Simulation summary

reaction Ru(dmpd)2* + O* → Ru(CH3C(CH)CHC(CH2)CH3)(dmpd)* + OH* on Ru(10-15), dmpd: 2,4-dimethylpentadienyl; rev-vdW-DF2 (remark: a much lower path may exist); C-H distance in the transition state (breaking bond) 1.35 Å; H-O distance in the transition state (forming bond) 1.37 Å; magnitude of the transition state's imaginary frequency (rigid slab) 1314 cm-1; net Bader charge on the adsorbate in the transition state -1.42 e; zero-point correction to the forward barrier -0.12 eV